{"formula": "LiAgB2O4", "sg": "No. 82", "xc": "r²SCAN+rVV10", "net spin moment [μB per atom]": 0.00}
{"formula": "Cs2KBiF6", "sg": "Fm-3m", "xc": "PBE", "net spin moment [μB per atom]": 0.00}
{"formula": "Ruddlesden-Popper Sr2TiO4", "sg": "I4/mmm", "xc": "HSE06", "net spin moment [μB per atom]": 0.00}
{"formula": "inverse spinel Mg2SnO4", "sg": "Imma", "xc": "r²SCAN", "net spin moment [μB per atom]": 0.00}
{"formula": "Sr2PdH2O2", "sg": "No. 139", "xc": "r²SCAN", "net spin moment [μB per atom]": 0.00}
{"formula": "LiIn2PS2", "sg": "I-4m2", "xc": "r²SCAN+rVV10", "net spin moment [μB per atom]": 0.00}
{"formula": "Fe(CN)2", "sg": "No. 162", "xc": "r²SCAN", "net spin moment [μB per atom]": 0.00}
{"formula": "RbMoF4", "sg": "No. 5", "xc": "r²SCAN", "net spin moment [μB per atom]": 0.00}
{"formula": "AuNbI6", "sg": "No. 148", "xc": "r²SCAN", "net spin moment [μB per atom]": 0.00}
{"formula": "Cs2BiAlO4", "sg": "No. 31", "xc": "r²SCAN", "net spin moment [μB per atom]": 0.00}
{"formula": "4H-gallium monophosphide", "xc": "r²SCAN+rVV10", "net spin moment [μB per atom]": 0.00}
{"formula": "Tl2CdGeTe4", "sg": "No. 121", "xc": "HSE06", "net spin moment [μB per atom]": 0.00}
{"formula": "RbAg2NbS4", "sg": "No. 2", "xc": "r²SCAN+rVV10", "net spin moment [μB per atom]": 0.00}
{"formula": "NbSn12", "sg": "No. 65", "xc": "r²SCAN", "remark": "the magnetic order is undecided", "net spin moment [μB per atom]": 0.00}
{"formula": "Sr2PdH4", "sg": "No. 36", "xc": "r²SCAN", "net spin moment [μB per atom]": 0.00}
{"formula": "La4Ga9Ge", "sg": "No. 38", "xc": "r²SCAN", "net spin moment [μB per atom]": 0.00}
{"formula": "KIr2Ge2", "sg": "No. 139", "xc": "PBEsol", "net spin moment [μB per atom]": 0.00}
{"formula": "Cs2TlGaF6", "sg": "No. 146", "xc": "r²SCAN", "net spin moment [μB per atom]": 0.00}
{"formula": "Ca3Th3Sb2Se6", "sg": "R3", "xc": "r²SCAN+rVV10", "net spin moment [μB per atom]": 0.00}
{"formula": "Sr3GaN3", "sg": "No. 176", "xc": "HSE06", "net spin moment [μB per atom]": 0.00}
{"formula": "K2CeS3", "sg": "No. 65", "xc": "r²SCAN", "net spin moment [μB per atom]": 0.00}
{"formula": "Cr3OsO6(OH)2", "sg": "No. 12", "xc": "r²SCAN", "net spin moment [μB per atom]": 0.43}
{"formula": "Li2La2Si3", "sg": "No. 63", "xc": "r²SCAN", "net spin moment [μB per atom]": 0.00}
{"formula": "NdThAs2S2", "sg": "P4mm", "xc": "PBE", "remark": "4f moments left out", "net spin moment [μB per atom]": 0.00}